1. InF (I4/mmm): rVV10 computed smallest direct gap 1.635 eV
2. TiWS2Te2 (P-6m2), uniaxial strain ∥ [11-20]: +1%: rVV10 volume 22.8 Å³/atom
3. ZrNi2Cu3 (P6/mmm): HSE03 computed band gap 0.00 eV
4. CeNiO3 (R-3c): MS0 computed band gap 0.00 eV
5. In4NPAs2 (P-42m): GGA-PBEsol lowest optical phonon at the zone centre (negative if imaginary) 56.65 cm⁻¹
6. SrBeSbH (P3m1), +3% axial strain along [0001] at fixed cross-section: HSE (remark: without LO-TO splitting) highest zone-center phonon frequency 1470 cm-1
7. CsBiSTe (R3m): PBEsol0+SOC (remark: without LO-TO splitting) highest zone-center phonon frequency 209 cm-1
8. CsKNaLiTe2 (Pmm2): r²SCAN+D3(BJ) computed band gap 2.67 eV
9. TiPtAl5 (P4/mmm): GGA-PBEsol formation energy -0.54 eV/atom
10. La5Ag (P4/mmm), +3% (110) biaxial strain: r²SCAN (remark: without LO-TO splitting) highest zone-center phonon frequency 98 cm-1
11. SnGeSi (P-3m1), [11-20], [1-100] shear strain component = +3.6%: vdW-DF3-opt2 density of states within about 0.2 eV of the Fermi level 0.049 states/eV per atom
12. NaICl6 (R-3): r²SCAN formation energy -0.69 eV/atom
13. HfPtPd2 (I4/mmm): HSE (remark: without LO-TO splitting) highest zone-center phonon frequency 187 cm-1
14. SrZnInGa2 (Imm2): PET-OMAD-S (machine-learned potential) volume 21.6 Å³/atom
15. MgZn4SeTe4 (Imm2): LDA mean electron effective mass 0.10 m_e
16. Ca4Sn6AlZn (P1): SOGGA density of states within about 0.4 eV of the Fermi level 0.475 states/eV per atom